First-principles data

When a (001)-oriented surface of Pt₂Ta (Cmcm) (9.5 Å thick film) is calculated with HSE06, the E_vac − E_F is 5.0 eV.
We ran MACE-MPA-0+D3(BJ) (machine-learned potential) on VMgI₄ (P2/m) and found that its minimum optical phonon frequency ω_min at the Γ point (imaginary modes negative) is 60.40 1/cm.
We ran r²SCAN on a Ca_Sr center in CuPdSr₂As₂ (P6̄m2) (1 in every 8 substituted) and found that its lattice constant a is 4.251 Å, its c-axis lattice parameter is 8.745 Å, its average bond length at the dopant site (12 nearest neighbors) is 3.259 Å and its lattice volume change on a per-atom basis is -1.202 %.
When a (112̄0)-oriented surface of ScRbTe₂ (P6₃/mmc) (4.3 Å thick film) is calculated with r2SCAN+D3(BJ), the ionisation energy is 5.0 eV.
We ran PET-OMat-S (machine-learned potential) on a (112̄0)-oriented surface of TiCrSiN (R3m) (8.7 Å thick film) and found that its surface formation energy is 1.6 J/m2.
We ran r²SCAN on PdF₃ (P321) and found that its electronic DOS in a window of about ±0.4 eV centered on the Fermi energy is 0.363 states/eV per atom.
We ran r²SCAN on the (100) surface of CaAu2GaAl (I-4m2) (8.3 Å film) and found that its E_vac − E_F is 4.0 eV.
When Zn₅Cu₄Rh (P4/mmm) is calculated with GGA-PBEsol, the electronic DOS in a window of about ±0.2 eV centered on the Fermi energy is 0.275 states/eV per atom.